Computed values

AlN(10-10) with each surface Al terminated by one F and each surface N by one H, etch step *NH + HI(g) → I (on 1 Al) + *NH-H (HI splitting its H-I bond), 0.93 nm² surface cell / r²SCAN+rVV10 / N-H distance at the transition state (a bond that the reaction forms) 1.14 Å / I-H distance at the transition state (a bond that the reaction breaks) 2.05 Å